DFT results

DD-PBE0 on HSE06 geometries gives the scandium–zirconium complex (Sc$_\text{Hf}$–Zr$_\text{Hf}$) in monoclinic HfO$_{2}$ (P2$_{1}$/c) (charge +1, spin 1, about C1 symmetry, nucleus: O with 3 Hf at 2.04 to 2.20 Å, 4.03 Å from the atom with the most spin) an isotropic ¹⁷O hyperfine constant A$_{iso}$ of -9.37 MHz, a uniaxial hyperfine constant b of the oxygen-17 nucleus (A∥ = a + 2b) of -9.07 MHz, an electric quadrupole interaction constant eQV_zz/h of O-17 of -2.21 MHz and a Voronoi atomic spin population ρ of 0.106 electrons.
r2SCAN on HSE06 geometries predicts that the gallium–hydrogen complex (Ga$_\text{Al}$–H$_\text{i}$) in theta-Al$_{2}$O$_{3}$ (charge 0, spin 1/2, on the Al site with 4 O at a mean 1.77 Å, about C1 symmetry, nucleus: O with 1 Ga at 1.89 Å and 3 Al at 1.93 to 1.98 Å, 2.28 Å from the atom with the most spin) (remark: this charge is never the stable one; in a test radical the isotropic part was over 25% off the all-electron value) has an isotropic ¹⁷O hyperfine constant A$_{iso}$ of -34.1 MHz and a uniaxial hyperfine constant b of the oxygen-17 nucleus (A∥ = a + 2b) of -6.73 MHz.